Simulation summary

scission of the boron–oxygen bond of B(OH)F-OSi(OH)3, a cluster model of borosilicate glass, by HF plus H3PO4 in water, 1 M pre-complexed etchant, +3 explicit H2O, associative route; PBE0-D3(BJ)/SMD//B3LYP-D4 (remark: this method missed its lab check; the change with temperature is unreliable; rough, as its top isn't a saddle); log10 of the Eyring rate constant per bond (s⁻¹) at 80 °C and 1 M preassociated etchant 5.8; log10 of the Eyring rate constant per bond (s⁻¹) at 160 °C and 1 M preassociated etchant 5.4
F⁻ attack on a Ge(OH)F2-SiH3 cluster representing SiGe with Ge–Si bond rupture in aqueous medium, 3 additional explicit H₂O, etchant at 1 mol L⁻¹, associative reaction path; ωB97M-V/C-PCM//B3LYP-D4 (remark: this method missed its lab check; the change with temperature is unreliable; ωB97M-V's barriers for Ge and SiGe are far above those from measured etch rates); decadic logarithm of the Eyring–Polanyi rate per bond in s⁻¹ at 80 °C with etchant at 1 mol dm⁻³ -9.5
N(CH3)4⁺-assisted Si–O cleavage by aqueous OH⁻ in the Si(OSiH3)3-OSiH3 model of SiO2, 1 M pre-complexed etchant, +3 explicit H2O, associative route; LC-ωPBE-D3(BJ)/SMD//B3LYP-D4 (remark: this method missed its lab check; the change with temperature is unreliable); log10 of the Eyring rate constant per bond (s⁻¹) at 80 °C and 1 M preassociated etchant 3.0
cleavage of the Si–O bond by H3PO4 in water for the SiF3-OSiH3 cluster model of SiO2, no explicit water beyond the model, etchant concentration 1 mol·L⁻¹, associative mechanism; LC-ωPBE-D3(BJ)/SMD//B3LYP-D4 (remark: this method missed its lab check; the change with temperature is unreliable); decadic logarithm of the Eyring–Polanyi rate per bond in s⁻¹ at 80 °C with etchant at 1 mol dm⁻³ 2.8; decadic logarithm of the Eyring–Polanyi rate per bond in s⁻¹ at 160 °C with etchant at 1 mol dm⁻³ 3.1
the aqueous cleavage of the Zr-O bond of Zr(OH)F2-OZr(OH)3 (a cluster model of ZrO2) by water, 3 further explicit waters, in pure water, hydrolysis; LC-ωPBE-D3(BJ)/SMD//B3LYP-D4 (remark: this method missed its lab check; the change with temperature is unreliable; the metal has fewer neighbors than in many solids, so may react far more easily than its film; the metal may hold too few waters; ωB97M-V's barriers on metals are below measured ones; forms with a further bridge, which can be much lower, were left out); log10 k (Eyring, per bond, k in s⁻¹, 80 °C, pure water) 5.0; log10 k (Eyring, per bond, k in s⁻¹, 160 °C, pure water) 6.3
Si–O bond-breaking reaction of the SiO2 model cluster Si(OSiH3)2(OH)-OH with HF and HCl in water, 1 M pre-complexed etchant, +3 explicit H2O, associative route; PBE0-D3(BJ)/SMD//B3LYP-D4 (remark: this method missed its lab check; the change with temperature is unreliable); log10 of the Eyring rate constant per bond (s⁻¹) at 80 °C and 1 M preassociated etchant 1.8
the aqueous cleavage of the Si-O bond of Si(OH)3-OSi(OH)2F (a cluster model of SiO2) by OH⁻, 3 further explicit waters, etchant at 1 mol/L, associative path; r2SCAN-D4/SMD//B3LYP-D4 (remark: this method missed its lab check; the change with temperature is unreliable); decadic logarithm of the Eyring–Polanyi rate per bond in s⁻¹ at 80 °C with etchant at 1 mol dm⁻³ 3.8
aqueous-phase Si–Br cleavage through HF attack on a Si(SiH3)3–Br cluster representing silicon after halogen etching, 3 additional explicit H₂O, etchant at 1 mol L⁻¹, associative reaction path; LC-ωPBE-D3(BJ)/SMD//B3LYP-D4 (remark: this method missed its lab check; the change with temperature is unreliable); decadic logarithm of the Eyring–Polanyi rate per bond in s⁻¹ at 80 °C with etchant at 1 mol dm⁻³ 6.8
the aqueous cleavage of the V-O bond of VO(OH)2-OVO(OH)2 (a cluster model of V2O5) by HF, 3 further explicit waters, etchant at 1 mol/L, a path on which the metal first binds the new group; PBE0-D3(BJ)/SMD//B3LYP-D4 (remark: this method missed its lab check; the change with temperature is unreliable; the metal has fewer neighbors than in many solids, so may react far more easily than its film; the metal may hold too few waters; ωB97M-V's barriers on metals are below measured ones; forms with a further bridge, which can be much lower, were left out); decadic logarithm of the Eyring–Polanyi rate per bond in s⁻¹ at 80 °C with etchant at 1 mol dm⁻³ 4.0
cleavage of the Ga–N bond by H3PO4 in water for the GaF2(H2O)-NHGa(OH)2(H2O) cluster model of GaN, 3 added explicit waters, c(etchant) = 1 mol/L, via initial addition of the new group to the metal; PBE0-D3(BJ)/SMD//B3LYP-D4 (remark: this method missed its lab check; the change with temperature is unreliable; the metal has fewer neighbors than in many solids, so may react far more easily than its film; the metal may hold too few waters; ωB97M-V's barriers on metals are below measured ones; forms with a further bridge, which can be much lower, were left out); decadic logarithm of the Eyring–Polanyi rate per bond in s⁻¹ at 80 °C with etchant at 1 mol dm⁻³ 3.6; decadic logarithm of the Eyring–Polanyi rate per bond in s⁻¹ at 160 °C with etchant at 1 mol dm⁻³ 5.3
oxidative reaction of the ClO⁻ ion with the Ge–Ge linkage of Ge(GeH3)2(OH)–GeH3 (a molecular model of germanium) in aqueous medium, extra explicit H2O: 3, etchant: 1 mol/L, mechanism: one-step oxidation; r2SCAN-D4/SMD//B3LYP-D4 (remark: this method missed its lab check; the change with temperature is unreliable; only the oxidant's O transfer was searched, and its Cl transfer may be much faster; ωB97M-V's barriers for Ge and SiGe are far above those from measured etch rates); decadic logarithm of the Eyring–Polanyi rate per bond in s⁻¹ at 80 °C with etchant at 1 mol dm⁻³ 2.2
wet-etch step in which aqueous F⁻ with NH4⁺ cleaves the Si-Si bond of Si(SiH3)3-SiH3 (cluster model of Si), 3 additional explicit water molecules, 1 M preassociated etchant, direct pathway without adduct formation; PBE0-D3(BJ)/SMD//B3LYP-D4 (remark: this method missed its lab check; the change with temperature is unreliable); log10 of the Eyring rate constant per bond (s⁻¹) at 80 °C and 1 M preassociated etchant -9.7
SiH3-SnH3 + HO2⁻ reaction in aqueous solution (Si–Sn bond oxidation, SiGeSn cluster model), 1 M etchant, +3 explicit H2O, multi-step oxidation; LC-ωPBE-D3(BJ)/SMD//B3LYP-D4 (remark: this method missed its lab check; the change with temperature is unreliable); decadic logarithm of the Eyring–Polanyi rate per bond in s⁻¹ at 80 °C with etchant at 1 mol dm⁻³ 2.1
Ge–Si bond cleavage in GeH2F-SiH3 (a cluster model of SiGe) by OH⁻ in aqueous solution, 3 additional explicit H₂O, etchant at 1 mol L⁻¹, associative reaction path; ωB97M-V/C-PCM//B3LYP-D4 (remark: this method missed its lab check; the change with temperature is unreliable; ωB97M-V's barriers for Ge and SiGe are far above those from measured etch rates); decadic logarithm of the Eyring–Polanyi rate per bond in s⁻¹ at 80 °C with etchant at 1 mol dm⁻³ -0.7
NH3-promoted hydrolytic Si-H bond rupture in the Si(GeH3)3-H cluster of SiGe in water, 3 additional explicit H₂O, etchant at 1 mol L⁻¹, associative reaction path; PBE0-D3(BJ)/SMD//B3LYP-D4 (remark: this method missed its lab check; the change with temperature is unreliable); decadic logarithm of the Eyring–Polanyi rate per bond in s⁻¹ at 80 °C with etchant at 1 mol dm⁻³ -3.3
aqueous-phase Si–O bond scission by H3PO4 + H3O⁺ in the SiO2 model cluster Si(OH)2F-OSiH3, 1 M pre-complexed etchant, +3 explicit H2O, associative route; PBE0-D3(BJ)/SMD//B3LYP-D4 (remark: this method missed its lab check; the change with temperature is unreliable); log10 of the Eyring rate constant per bond (s⁻¹) at 80 °C and 1 M preassociated etchant 0.8; log10 of the Eyring rate constant per bond (s⁻¹) at 160 °C and 1 M preassociated etchant 0.9
the aqueous cleavage of the Si-O bond of SiH(CH3)2-OSiH3 (a cluster model of a silylated oxide or low-k film) by water, 3 further explicit waters, in pure water, direct path with no adduct; PBE0-D3(BJ)/SMD//B3LYP-D4 (remark: this method missed its lab check; the change with temperature is unreliable); log10 k (Eyring, per bond, k in s⁻¹, 80 °C, pure water) -5.6; log10 k (Eyring, per bond, k in s⁻¹, 160 °C, pure water) -3.9
In–O bond cleavage in In(OH)2(H2O)-OIn(OH)2(H2O) (a cluster model of In2O3) by H2PO4⁻ in aqueous solution, 3 added explicit waters, c(etchant) = 1 mol/L, via initial addition of the new group to the metal; ωB97M-V/C-PCM//B3LYP-D4 (remark: this method missed its lab check; the change with temperature is unreliable; the metal has fewer neighbors than in many solids, so may react far more easily than its film; the metal may hold too few waters; ωB97M-V's barriers on metals are below measured ones; forms with a further bridge, which can be much lower, were left out); decadic logarithm of the Eyring–Polanyi rate per bond in s⁻¹ at 80 °C with etchant at 1 mol dm⁻³ 6.4; decadic logarithm of the Eyring–Polanyi rate per bond in s⁻¹ at 160 °C with etchant at 1 mol dm⁻³ 7.4
the aqueous cleavage of the Ge-H bond of GeH(SiH3)2-H (a cluster model of SiGe) by HF2⁻ with NH4⁺, 3 further explicit waters, etchant at 1 mol/L, its parts already together, direct path with no adduct; r2SCAN-D4/SMD//B3LYP-D4 (remark: this method missed its lab check; the change with temperature is unreliable; ωB97M-V's barriers for Ge and SiGe are far above those from measured etch rates); log10 of the Eyring rate constant per bond (s⁻¹) at 80 °C and 1 M preassociated etchant -6.2
the aqueous cleavage of the Sn-O bond of Sn(OH)3-OGa(OH)2(H2O) (a cluster model of an oxide of In, Ga, Zn or Sn, such as IGZO or ITO) by HCl, 3 further explicit waters, etchant at 1 mol/L, its parts already together, a path on which the metal first binds the new group; r2SCAN-D4/SMD//B3LYP-D4 (remark: this method missed its lab check; the change with temperature is unreliable; the metal has fewer neighbors than in many solids, so may react far more easily than its film; the metal may hold too few waters; ωB97M-V's barriers on metals are below measured ones; forms with a further bridge, which can be much lower, were left out); log10 of the Eyring rate constant per bond (s⁻¹) at 80 °C and 1 M preassociated etchant 5.2
aqueous cleavage of the Sn-O bond of Sn(OH)3-OGa(OH)2(H2O) (a cluster model of an oxide of In, Ga, Zn or Sn, such as IGZO or ITO) by HF with H3O⁺, reactants plus 3 explicit H2O, preformed etchant complex conc. 1 M, incoming group attaches to the metal first; ωB97M-V/C-PCM//B3LYP-D4 (remark: this method missed its lab check; the change with temperature is unreliable; the metal has fewer neighbors than in many solids, so may react far more easily than its film; the metal may hold too few waters; ωB97M-V's barriers on metals are below measured ones; forms with a further bridge, which can be much lower, were left out); log10 of the Eyring rate constant per bond (s⁻¹) at 80 °C and 1 M preassociated etchant 1.7
the aqueous cleavage of the In-P bond of In(OH)2(H2O)-PH2 (a cluster model of InP) by water, 3 further explicit waters, in pure water, hydrolysis; r2SCAN-D4/SMD//B3LYP-D4 (remark: this method missed its lab check; the change with temperature is unreliable; the metal has fewer neighbors than in many solids, so may react far more easily than its film; the metal may hold too few waters; ωB97M-V's barriers on metals are below measured ones); log10 k (Eyring, per bond, k in s⁻¹, 80 °C, pure water) 0.8; log10 k (Eyring, per bond, k in s⁻¹, 160 °C, pure water) 2.4
aqueous cleavage of the Si-Si bond of Si(OH)3-SiH2PH2 (a cluster model of phosphorus-doped silicon) by water, in neat water with 3 additional explicit waters, associative route; LC-ωPBE-D3(BJ)/SMD//B3LYP-D4 (remark: this method missed its lab check; the change with temperature is unreliable); log10 k (Eyring, per bond, k in s⁻¹, 80 °C, pure water) -4.9; log10 k (Eyring, per bond, k in s⁻¹, 160 °C, pure water) -3.4
aqueous-phase Si–H scission by NH2O⁻ in the Si(SiH3)(OH)2-H cluster model of Si, 3 additional explicit H₂O, etchant at 1 mol L⁻¹, associative reaction path; DLPNO-CCSD(T)/CBS//B3LYP-D4 plus ωB97M-V/SMD solvation (remark: this method missed its lab check; the change with temperature is unreliable; a lower path may exist); decadic logarithm of the Eyring–Polanyi rate per bond in s⁻¹ at 80 °C with etchant at 1 mol dm⁻³ 1.4
the aqueous cleavage of the Ti-N bond of Ti(OH)3-NHTi(OH)3 (a cluster model of the oxidised surface of a nitride of Ti) by HBr, 3 further explicit waters, etchant at 1 mol/L, its parts already together, a path on which the metal first binds the new group; LC-ωPBE-D3(BJ)/SMD//B3LYP-D4 (remark: this method missed its lab check; the change with temperature is unreliable; rough, as its top isn't a saddle; the metal has fewer neighbors than in many solids, so may react far more easily than its film; the metal may hold too few waters; ωB97M-V's barriers on metals are below measured ones; forms with a further bridge, which can be much lower, were left out); log10 of the Eyring rate constant per bond (s⁻¹) at 80 °C and 1 M preassociated etchant 8.4
H2O2-induced Ge–Si bond oxidation with F⁻ participation in aqueous medium for a cluster mimicking SiGe (Ge(SiH3)3-SiH3), stepwise oxidation by 1 molar preassociated etchant with 3 added explicit waters; ωB97M-V/C-PCM//B3LYP-D4 (remark: this method missed its lab check; the change with temperature is unreliable; ωB97M-V's barriers for Ge and SiGe are far above those from measured etch rates); log10 of the Eyring rate constant per bond (s⁻¹) at 80 °C and 1 M preassociated etchant -0.9
aqueous-phase oxidation of SiF3-Ge(SiH3)3 (a model cluster for SiGe) with H2O2 at the Si-Ge bond, 1 M etchant, +3 explicit H2O, multi-step oxidation; r2SCAN-D4/SMD//B3LYP-D4 (remark: this method missed its lab check; the change with temperature is unreliable; ωB97M-V's barriers for Ge and SiGe are far above those from measured etch rates); decadic logarithm of the Eyring–Polanyi rate per bond in s⁻¹ at 80 °C with etchant at 1 mol dm⁻³ 7.3
aqueous oxidation of the Si-Sb bond of SiH2(OH)-SbH2 (a cluster model of antimony-doped silicon) by H2O2 with HF, concerted oxidation pathway, 3 extra explicit waters, 1 mol L⁻¹ pre-associated etchant; PBE0-D3(BJ)/SMD//B3LYP-D4 (remark: this method missed its lab check; the change with temperature is unreliable); log10 of the Eyring rate constant per bond (s⁻¹) at 80 °C and 1 M preassociated etchant -0.7
aqueous cleavage of the Si-H bond of Si(OH)-H on an edge of a ten-atom cage cut from silicon and capped with H, as on a (100) face (a cluster model of silicon) by F⁻ with NH4⁺, 1 M pre-complexed etchant, +3 explicit H2O, associative route; r2SCAN-D4/SMD//B3LYP-D4 (remark: this method missed its lab check; the change with temperature is unreliable); log10 of the Eyring rate constant per bond (s⁻¹) at 80 °C and 1 M preassociated etchant 2.9
the aqueous cleavage of the P-O bond of PO(OH)2-OPO(OH)2 (a cluster model of phosphosilicate glass) by H3PO4, 3 further explicit waters, etchant at 1 mol/L, associative path; r2SCAN-D4/SMD//B3LYP-D4 (remark: this method missed its lab check; the change with temperature is unreliable); decadic logarithm of the Eyring–Polanyi rate per bond in s⁻¹ at 80 °C with etchant at 1 mol dm⁻³ -3.6; decadic logarithm of the Eyring–Polanyi rate per bond in s⁻¹ at 160 °C with etchant at 1 mol dm⁻³ -0.6
F⁻ attack on a GeH2(SiH3)-SiH3 cluster representing SiGe with Ge–Si bond rupture in aqueous medium, no-adduct direct mechanism, +1 explicit H2O, 1 M etchant; LC-ωPBE-D3(BJ)/SMD//B3LYP-D4 (remark: this method missed its lab check; the change with temperature is unreliable; with so few waters the barrier may be far off; ωB97M-V's barriers for Ge and SiGe are far above those from measured etch rates); decadic logarithm of the Eyring–Polanyi rate per bond in s⁻¹ at 80 °C with etchant at 1 mol dm⁻³ -10.4
the aqueous cleavage of the Si-H bond of SiH(SiH3)2-H (a cluster model of silicon) by HF2⁻, 1 further explicit water, etchant at 1 mol/L, associative path; LC-ωPBE-D3(BJ)/SMD//B3LYP-D4 (remark: this method missed its lab check; the change with temperature is unreliable; rough, as its top isn't a saddle; with so few waters the barrier may be far off); decadic logarithm of the Eyring–Polanyi rate per bond in s⁻¹ at 80 °C with etchant at 1 mol dm⁻³ -1.0